Calculated properties

| Formula | Space group | Case | Theory | Remark | Result |
|---|---|---|---|---|---|
| In5GaSe5S | Cm, monoclinic | nanosheet, layer number N = 1 | LDA | - | direction-averaged hole mass m_h (harmonic mean) 3.218 m0 |
| Mg3ZnS3Te | Amm2, orthorhombic | - | PBE | - | direction-averaged hole mass m_h (harmonic mean) 0.357 m0; shear modulus (VRH average) 19.46 GPa; Young's modulus (Voigt–Reuss–Hill average) 51.81 GPa; highest Γ-point phonon frequency of the simulation cell 330.7 cm⁻¹; mixing enthalpy with respect to Amm2 Zn4S3Te and Amm2 Mg4S3Te -30.24 meV atom⁻¹; Poisson's ratio ν_H in the Hill approximation 0.331 |
| BaCa3Ti4O12 | Im-3m | - | r2SCAN | doubtful | direction-averaged hole mass m_h (harmonic mean) 1.174 m0 |
| ScLa2FeO6 | R-3, rhombohedral | - | PBEsol | not the ground state | direction-averaged hole mass m_h (harmonic mean) 1.114 m0; highest Γ-point phonon frequency of the simulation cell 678.4 cm⁻¹ |
| BiSb3Se2Te4 | Cm, monoclinic | nanosheet, layer number N = 1 | PBE+D4 | doubtful | direction-averaged hole mass m_h (harmonic mean) 0.234 m0 |
| Pb5Ge3Se8 | - | sheet | PBEsol+SOC | - | direction-averaged hole mass m_h (harmonic mean) 0.281 m0 |
| Cd3Hg2S4Se | R3m, rhombohedral | - | r2SCAN | - | direction-averaged hole mass m_h (harmonic mean) 0.178 m0 |
| GeBiSbTe4 | C2/m, monoclinic | - | LDA | - | direction-averaged hole mass m_h (harmonic mean) 0.052 m0 |
| Na2ZrMoO6 | R3, rhombohedral | - | PBE | doubtful | direction-averaged hole mass m_h (harmonic mean) 3.283 m0 |
| Mg2Zn2SiGeO8 | Imm2 | - | LDA | - | direction-averaged hole mass m_h (harmonic mean) 1.129 m0 |
| MgCd2In2SiO8 | Cm, monoclinic | - | PBE | doubtful | direction-averaged hole mass m_h (harmonic mean) 7.385 m0 |
| ilmenite-type MgSiO3 | - | - | r2SCAN+rVV10 | doubtful | direction-averaged hole mass m_h (harmonic mean) 2.257 m0 |
| WMoSe3Te | P2/m | - | GLLB-SC | - | direction-averaged hole mass m_h (harmonic mean) 1.132 m0 |
| Zr4Ni3PdSn4 | P-43m, cubic | - | PBE | doubtful: the gap is so narrow that the bands may be inverted | direction-averaged hole mass m_h (harmonic mean) 0.549 m0 |
| In3GaSe4 | P3m1 | - | vdW-DF2 | doubtful: the gap is so narrow that the bands may be inverted | direction-averaged hole mass m_h (harmonic mean) 0.087 m0 |
| KO3Br | R3m | - | PBEsol | - | direction-averaged hole mass m_h (harmonic mean) 1.362 m0 |